[transition-state theory on r2SCAN+rVV10 (no better than guessing on published processes)] bare W(110) surface versus an amorphous Si3N4 surface with 4.3 NH2 per nm² and 4.3 NH per nm², initial uptake of tetrakis(dimethylamido)hafnium after the inhibitor hexamethyldisilazane (100 Pa; a layer with a one-molecule gap in each cell wherever it stays), precursor at 10 Pa (remark: this method missed its lab check on sticking probabilities; first steps on ideal surfaces, not a film's selectivity; one patch of a glass that a learned potential made; the slab has a lower form; this approach missed its lab check on selectivity): decadic logarithm of the uptake rate ratio r(W(110))/r(Si3N4) at 150 °C = 0.8, decadic logarithm of the uptake rate ratio r(W(110))/r(Si3N4) at 250 °C = 2.3, decadic logarithm of the uptake rate ratio r(W(110))/r(Si3N4) at 350 °C = 3.4